Simulation summary

NaTaF6 (space group P42/mcm), +2.25% shear strain between [001] and [110]; PBEsol; hole effective mass mh* harmonically averaged over directions 4.848 m_e; ΔE vs. the undeformed cell -0.022 meV atom⁻¹; shear stress component -0.008 GPa
YbFCl (space group P4/nmm), at 3 GPa; HSE06+BSE; median of the optical transition energies 10.17 eV
RbCuCoTe2 (space group I-4m2); TPSS; net magnetization 0.51 μB per atom
CaScMn2Ge2 (space group P-3m1); LDA; N(E) within ~0.2 eV of EF 0.822 states/eV per atom; spin polarisation near the Fermi level -53.72 %; largest atomic spin magnetic moment 3.363 μ_B
W-Mo-Ru-Ni compound WMoRuNi (space group Pmm2), +1.6% uniaxial strain along [010]; rSCAN; N(E) within ~0.2 eV of EF 0.944 states/eV per atom; average band velocity magnitude at EF 3.595 10⁵ m/s
copper tin antimonide Cu2SnSb (space group Amm2); r²SCAN (remark: doubtful); N(E) within ~0.4 eV of EF 0.406 states/eV per atom
GaBN2 (space group P3m1), -2% biaxial strain in the (0001) plane; HSE06; computed direct band gap 4.584 eV; hole effective mass mh* harmonically averaged over directions 0.713 m_e
Ru7Ni (space group Fm-3m); r²SCAN; aggregate compressional wave velocity VP 6.864 km/s; aggregate shear-wave velocity VS 3.920 km/s; elastic Debye temperature θD 547.6 K